Crystal	Case	Theory	Remark	Result
Mo substituting for Si at the asymmetric 60° grain boundary (-9 3 4)/(-5 -1 20) in C11b MoSi2	most stable configuration found, antisite areal density 3.32 nm⁻²	r²SCAN	not checked against measurements	mean segregation energy E$_{seg}$ per antisite atom referenced to a substitutional site in bulk MoSi$_{2}$ (negative = favorable) -3.65 eV
chlorine on Si sites in the tetragonal MoSi$_{2}$(110) / N-terminated TiN(111) coincidence interface	one solute atom per 0.71 nm², with TiN strained 0.9% and 0.6% to fit a 4:9 surface-cell match at 0.1° rotation	r²SCAN	not checked against measurements; an idealized interface, with no sites tried inside the TiN	energy change on moving the solute from a substitutional site in bulk MoSi$_{2}$ to the most stable segregation site -3.13 eV
Cl substituting for Si at the coincidence interface of tetragonal MoSi2(110) with Si-terminated 3C-SiC(111)	one solute atom per 0.71 nm², with SiC strained -2% and -2.3% to fit a 4:9 surface-cell match at 0.1° rotation	RPBE	not checked against measurements; an idealized interface, with no sites tried inside the SiC	energy change on moving the solute from a substitutional site in bulk MoSi$_{2}$ to the most stable segregation site -2.83 eV
Cl substituting for Si at the coincidence interface of tetragonal MoSi2(110) with β-Si3N4(0001)	solute replacing Si, d = 3.3 Å from the interface plane, solute density 1/0.53 nm⁻², coincidence cell 3:1, twist 29.9°, ε(Si$_{3}$N$_{4}$) = 3.1%, 2.8%	r²SCAN	not checked against measurements; an idealized interface, with no sites tried inside the Si3N4	E$_{seg}$ relative to a substitutional site in bulk MoSi$_{2}$ (negative if bound) -1.81 eV
Si substituting for Mo at the coincidence interface of tetragonal MoSi2(110) with N-terminated wurtzite AlN(000-1)	one antisite atom per 0.71 nm², matched at 4:9 surface cells, rotated by 0.1°, AlN strained by -2.8% and -3.1%	GGA-PBEsol	not checked against measurements; an idealized interface, with no sites tried inside the AlN	energy change on moving the solute from a substitutional site in bulk MoSi$_{2}$ to the most stable segregation site -4.62 eV
Si substituting for Mo at the coincidence interface of tetragonal MoSi2(110) with two sheets of graphene	1 antisite per 0.71 nm² of interface, 4:13 coincidence of surface cells, twist angle 13.9°, in-plane strains of 2.1% and 1.8% in graphene	RPBE+D4	not checked against measurements; an idealized interface, with no sites tried inside the graphene	energy change on moving the solute from a substitutional site in bulk MoSi$_{2}$ to the most stable segregation site -4.14 eV
Cl substituting for Si at the coincidence interface of tetragonal MoSi2(110) with Ti(0001)	substituting on the most open Si site, one solute atom per 0.71 nm², matched at 4:9 surface cells, rotated by 0.1°, Ti strained by 2.8% and 2.5%	r²SCAN	not checked against measurements; an idealized interface, with no sites tried inside the Ti; a lower structure may exist; a lower, rearranged form isn't counted	E$_{seg}$ relative to a substitutional site in bulk MoSi$_{2}$ (negative if bound) -1.83 eV
Cl substituting for Si at the metastable form of the coincidence interface of tetragonal MoSi2(110) with O-terminated α-quartz SiO2(0001)	substituting for Si 0.2 Å from the interface plane, towards the SiO2, one solute atom per 1.59 nm², matched at 9:7 surface cells, rotated by 19°, SiO2 strained by 4.4% and 4%	r²SCAN	not checked against measurements; an idealized interface, with no sites tried inside the SiO2; the partner has distorted; the clean interface may be only metastable; the host has moments that may be an artifact; the solute relaxes over 1 Å off that site	E$_{seg}$ relative to a substitutional site in bulk MoSi$_{2}$ (negative if bound) -4.47 eV
Si substituting for Mo at the coincidence interface of tetragonal MoSi$_{2}$(110) with Ta-terminated WC-type TaN(0001)	one antisite in an interface area of 0.71 nm², surface-cell ratio 4:9, relative rotation 0.1°, mismatch accommodated in TaN (2.8%, 2.5%)	GGA-PBEsol	not checked against measurements; an idealized interface, with no sites tried inside the TaN	energy change on moving the solute from a substitutional site in bulk MoSi$_{2}$ to the most stable segregation site -3.81 eV
S substituting for Si at the coincidence interface of tetragonal MoSi2(110) with Ru(0001)	1.24 nm² of interface per solute atom, supercell with 7:19 surface cells, rotation angle 4.2°, in-plane strains in Ru of 1.6% and 1.3%	RPBE	not checked against measurements; an idealized interface, with no sites tried inside the Ru	energy change on moving the solute from a substitutional site in bulk MoSi$_{2}$ to the most stable segregation site -1.18 eV